Calculated properties

Task: estimate the DFT-PBE result for BaSr2Ti2SnO9 in P3m1 ((11-20)-plane biaxial strain: +1%).
Answer: lattice strain perpendicular to the (11-20) planes -0.586 %